First-principles data

r²SCAN+rVV10 run on H-passivated Si(001)-(2×1), reaction SnCl4(g) + H* → SnCl3* + HCl(g) (exchange with a surface group; the two bonds swap partners) at a surface Ge atom next to Ge, 2.36 nm² cell (remark: not checked against measurements) finished: adsorption energy before reaction (negative if bound) = -0.37 eV
RPBE//rev-vdW-DF2 run on the reaction 5/2 [Al(N(CH3)2)3]2(g) + TiF4(g) → TiAl(s) + 4 AlF(g) + 15/2 HN(CH3)2(g) + 15/2 CH3NCH2(g) (remark: this method missed its lab check, putting depositions too far uphill) finished: electronic energy of reaction = 16.30 eV, ΔG_rxn (200 °C, each gas at 1 bar) = 2.74 eV, ΔG_rxn (300 °C, each gas at 1 bar) = 0.14 eV, ΔG_rxn (400 °C, each gas at 1 bar) = -2.44 eV
ωB97X-D3(BJ) run on gaseous tBuF, name: tert-butyl fluoride finished: C–H bond length = 1.100 Å, bond distance R(C-C) = 1.524 Å, C–F bond length = 1.416 Å
rev-vdW-DF2 run on decomposition of adsorbed Rh(CH3)(CO)2 to adsorbed Rh(CO)2 and adsorbed CH3 on Al/Rh-terminated RhAl(110) (remark: this method puts whole depositions too far uphill) finished: energy change of the surface reaction, each species adsorbed on its own = -0.38 eV
HSE06 on r²SCAN+rVV10 geometries run on zinc-blende-type GaN alloyed with Mg and Zr at cation fractions of 16.7% and 16.7%, respectively, stress-free, one quasi-random Ga32Mg8Zr8N48 cell (remark: this method missed its lab check) finished: calculated band gap (counting any defect levels) = 3.15 eV
ωB97M-V//ωB97X-D3(BJ) run on vapor-phase oxidative addition (OA) step PtCl2(CO) + H2 → PtH2Cl2(CO) finished: Eckart tunnelling correction κ for the highest-energy TS at 100 °C = 1, Eckart tunnelling correction κ for the highest-energy TS at 200 °C = 1, Eckart tunnelling correction κ for the highest-energy TS at 300 °C = 1, Eckart tunnelling correction κ for the highest-energy TS at 400 °C = 1
r²SCAN+rVV10 run on monoclinic (P21/c) HfO2, clamped to the polar phase's (111) plane at +2% biaxial strain, in its own lowest orientation finished: mass density = 10.547 g/cm^3, effective infrared-active mode frequency = 340 1/cm
GGA-PBEsol run on polar Pca2₁ phase of ZrO2 with 18.8 cat.% Ti, stress-free, one quasi-random Zr26Ti6O64 cell, single domain, axis 1 the long one and 3 along the polarization as counted from fluorite (remark: not checked against measurements; functionals disagree widely) finished: film piezoelectric modulus d33,f under substrate clamping, along c = -9.25 pm/V
optB88-vdW//rev-vdW-DF2 run on MoOF2(a) → MoOF(a) + F(a) on the Mo(110) facet (remark: the same calculation in rev-vdW-DF2 missed its lab check) finished: activation energy (Ea) relative to the adsorbed reactant state = 0.47 eV
HSE06 ΔSCF on r²SCAN geometries run on low-density a-InGaZnO4 (ρ = 5.53 g/cm³), hydroxyl's O at interstitial H (charge +1) (remark: a learned potential made the glass; without the cell's charged background, about 0.2 eV higher per unit of positive charge; some sites aren't minima in HSE06; some sites include a lasting rearrangement of the glass) finished: avg. ΔBE(O 1s) (32 sites, vs. mean O BE of the defect-free film) = 1.61 eV, shift in O 1s core-electron binding energy (ΔCEBE) from the O average of the film without defects, minimum of 32 sites = 0.58 eV, shift in O 1s core-electron binding energy (ΔCEBE) from the O average of the film without defects, maximum of 32 sites = 2.64 eV, mean core-level binding-energy shift ΔEB of O 1s (5 sites bonded to 1 Ga and 2 Zn, zero at the O average of the defect-free film) = 2.19 eV, ΔEB(O 1s) relative to the O average in the defect-free film (mean of the 4 sites coordinated to 2 In) = 1.30 eV, mean core-level binding-energy shift ΔEB of O 1s (5 sites bonded to 2 In and 1 Zn, zero at the O average of the defect-free film) = 1.41 eV
r2SCAN meta-GGA run on amorphous In-Ga-Zn oxide (In:Ga:Zn = 1:1:4), Ga atom (bonded to 4 O; 3.29 Å from the defect) at an O vacancy holding one H (charge +1; as H on metal; the missing O was bonded to 1 Ga and 2 Zn; nearest metals Ga at 1.7 Å, Zn at 1.9 Å, Zn at 2.9 Å, Ga at 3.4 Å and Zn at 3.4 Å) (remark: such values missed their lab check; a learned potential made the glass) finished: nuclear quadrupole coupling constant C_Q of ⁷¹Ga = -9.1 MHz, asymmetry parameter η of the electric field gradient tensor = 0.84
PBEsol on rescaled r²SCAN geometries run on RhSi [Pnma], free-standing 0.31 nm thick (010) film, 2 atomic layers, 300 K, current along [001] (remark: not checked against measurements; very sensitive to the Fermi level) finished: ballistic conductance per unit width = 2.22 G₀/nm, ballistic conductance per unit area = 0.558 ×10¹⁵ S/m², ballistic G/A as a fraction of the bulk value = 2.32, σ/σ_bulk (same constant τ) = 2.33